{"compound": "orthorhombic ordered Ga0.875Al0.125Sb", "space_group": "Pmm2", "method": "RS-DDH+SOC", "calculated largest gap near EF [eV]": 0.341, "calculated gap between the highest occupied and lowest unoccupied levels [eV]": 0.341}
{"compound": "Ge8S3SeTe4", "space_group": "P1", "system": "neutral F interstitial, 32-atom cell, from the pure elements", "method": "DFT (PBEsol)", "defect formation energy [eV]": -2.26}
{"compound": "cubic Mn2CoAl", "space_group": "F-43m", "system": "Co-site W (WCo), 1 in 8", "method": "DFT (PBEsol)", "remark": "doubtful", "ΔE_sub [eV]": 1.96}
{"compound": "orthorhombic ordered Mg0.5Zn0.5S", "space_group": "Pnma", "system": "(010) slab, 3.7 Å film", "method": "HISS", "remark": "doubtful: the cells may differ in a second way, such as a distortion that only some of them made, so their differences needn't come from the stated change", "E_vac − E_CBM [eV]": 2.76}
{"compound": "cubic Al", "space_group": "P4_132", "system": "(001) slab, 6.9 Å film", "observed": "Al (Fm-3m): mean surface energy = 1.14 J/m² (in ultra high vacuum or helium)", "method": "DFT (PBEsol)", "surface energy σ [J/m²]": 1.02}
{"compound": "Pt4S3Se5", "space_group": "Cm", "system": "sheet, 1 layer", "method": "HSE06+D3", "remark": "doubtful", "ionization potential (IP) [eV]": 6.09}
{"compound": "ZrCoC", "space_group": "P-62m", "system": "(10-10) surface, 20.6 Å film", "method": "HSE12s", "remark": "doubtful", "electron work function [eV]": 2.94}
{"compound": "hexagonal CaCo6As4", "space_group": "P-6m2", "system": "Co-site Fe (FeCo) (11-fold site), 1 in 18", "method": "DFT (r2SCAN)", "electronic density of states near the Fermi level (within about 0.4 eV) [states/eV per atom]": 0.518, "spin polarization around the Fermi energy [%]": -6.37, "M_tot per cell [μB]": 17.94, "largest on-site spin moment [μB]": 2.643}
{"compound": "Pb3S2I2", "system": "(110) film, about 12 Å thick (on the ordered crystal's own axes), with Ge for the outermost Pb", "method": "HSEsol", "calculated Eg (direct) [eV]": 2.573}
{"compound": "trigonal ZnCo5Al3Si6", "space_group": "P31m", "system": "far pair", "method": "DFT (PBEsol)", "electronic density of states near the Fermi level (within about 0.4 eV) [states/eV per atom]": 0.231}
{"compound": "cubic YMn7O12", "space_group": "Im-3", "system": "neutral vacancy on the Mn sublattice (VMn) (4-fold site), 40-atom cell", "method": "hybrid DFT (HSE06)", "remark": "not the ground state", "electronic density of states near the Fermi level (within about 0.4 eV) [states/eV per atom]": 0.103, "spin polarization around the Fermi energy [%]": 100, "M_tot per cell [μB]": 49, "largest on-site spin moment [μB]": 3.693}
{"compound": "triclinic In4Ga2As3Sb3", "space_group": "P1", "system": "neutral vacancy on the In sublattice (VIn) (site 3 of 4), 36-atom cell", "method": "DFT (PBEsol)", "calculated gap between the highest occupied and lowest unoccupied levels [eV]": 0.000}
{"compound": "monoclinic Sr2Bi2O2Se3", "space_group": "C2/m", "system": "Se-site P (PSe) (10-fold site), 1 in 9", "method": "PET-MAD-S 1.6 (machine-learned potential)", "ΔE_sub [eV]": 1.75}
{"compound": "CaCuAs", "space_group": "P-62m", "method": "DFT (PBEsol)", "GH [GPa]": 46.19, "E_VRH [GPa]": 115.2, "c11 [GPa]": 121.6, "c12 [GPa]": 45.06, "c13 [GPa]": 50.96, "c33 [GPa]": 150.2}
{"compound": "orthorhombic NbRh3Co3Al", "space_group": "Amm2", "method": "hybrid DFT (HSE06)", "electronic density of states near the Fermi level (within about 0.4 eV) [states/eV per atom]": 0.477}
{"compound": "cubic Zr4O", "space_group": "Pm-3m", "system": "O-site C (CO), 1 in 7", "method": "BEEF-vdW", "electronic density of states near the Fermi level (within about 0.4 eV) [states/eV per atom]": 0.847}
{"compound": "trigonal MgScPt", "space_group": "P31m", "system": "Pt-site Pd (PdPt) (next to 6 Mg and 3 Sc), 1 in 18", "method": "DFT (r2SCAN)", "electronic density of states near the Fermi level (within about 0.4 eV) [states/eV per atom]": 0.717}
{"compound": "trigonal CrTiHfN3", "space_group": "P3m1", "system": "(11-20) slab, 9.2 Å film", "method": "DFT (PBEsol)", "remark": "not the ground state", "electron work function [eV]": 3.44}
{"compound": "tetragonal Sc6ZnIn", "space_group": "P4/mmm", "system": "Zn-site Cd (CdZn), 1 in 4", "method": "DFT (r2SCAN)", "electronic density of states near the Fermi level (within about 0.4 eV) [states/eV per atom]": 1.335}
{"compound": "AuAl", "space_group": "P4/nmm", "system": "neutral C interstitial, 32-atom cell, Al-rich", "method": "N12", "remark": "doubtful: it includes the strain energy of another functional's geometry", "defect formation energy [eV]": 3.08}
{"compound": "trigonal RaCoO6At", "space_group": "P312", "system": "(11-20) slab, 10.4 Å film", "method": "DFT (LDA)", "E_vac − E_CBM [eV]": 5.24}
{"compound": "tetragonal MgSnP", "space_group": "P4/nmm", "system": "(100) slab, 13.1 Å film", "method": "hybrid DFT (HSE06)", "electron work function [eV]": 4.23}
{"compound": "tetragonal Sc5Pt4Ga", "space_group": "P4/mmm", "system": "Ga-site Hg (HgGa), 1 in 4", "method": "DFT (r2SCAN)", "length of lattice vector a [angstrom]": 3.305, "lattice parameter c [angstrom]": 16.57, "average distance from the dopant site to its 14 nearest neighbors [angstrom]": 3.126, "ΔV_atom/V_atom [%]": 0.871}
{"compound": "orthorhombic NbPtPd4", "space_group": "Cmmm", "method": "DFT (PBEsol)", "remark": "without LO-TO splitting", "highest optical phonon frequency at Γ [cm-1]": 209}
{"compound": "monoclinic ordered InP0.5As0.5", "space_group": "Cc", "system": "neutral vacancy on the In sublattice (VIn) (site 2 of 4), 32-atom cell, from the pure elements", "method": "DFT (r2SCAN)", "defect formation energy [eV]": 4.55}
{"compound": "trigonal Rh2In3", "space_group": "P-3m1", "system": "(0001) slab, 16.4 Å film", "method": "DFT (r2SCAN)", "surface energy σ [J/m²]": 1.02}
{"compound": "cubic Hf3VC4", "space_group": "Pm-3m", "system": "Hf-site W (W_Hf), 1 in 12", "method": "hybrid DFT (HSE06)", "electronic density of states near the Fermi level (within about 0.4 eV) [states/eV per atom]": 0.237}
{"compound": "CuAg3Zn2Si2S8", "space_group": "P1", "method": "DFT (PBEsol)", "directionally averaged hole effective mass (harmonic mean) [m₀]": 0.706, "formation energy referenced to the Pmn21 phases of Cu2ZnSiS4 and Ag2ZnSiS4 [meV per atom]": 8.317}
{"compound": "monoclinic Ba2ZnO2Cl2", "space_group": "C2/m", "system": "Zn-site Sb (SbZn), 1 in 6", "method": "r²SCAN+D3(BJ)", "ΔE_sub [eV]": 2.54}
{"compound": "VMoSb4", "space_group": "Cm", "method": "DFT (PBEsol)", "electronic density of states near the Fermi level (within about 0.4 eV) [states/eV per atom]": 0.523}
{"compound": "Ta2Ru3Rh3", "space_group": "Pm", "method": "HSEsol", "calculated bandgap [eV]": 0.00}
{"compound": "Zr5SnGe2", "space_group": "Fmmm", "system": "Al substituting for Ge, 1 in 8", "method": "DFT (PBEsol)", "ΔE_sub [eV]": 1.25}